- Si2GeSn [P2/m]: GFN1-xTB (tight binding) average volume per atom 24.6 Å^3/atom